With PBE, we obtain for H$_{4}$Li$_{2}$Pd (I4/mmm) (-1.5% biaxial strain in the (001) plane) a perpendicular strain ε$_{⊥}$ along the (001) normal of 0.335 %. With PBEsol, we obtain for N$_{2}$Sr$_{2}$Zn (I4/mmm) (-1% biaxial strain in the (001) plane) a perpendicular strain ε$_{⊥}$ along the (001) normal of 0.456 %.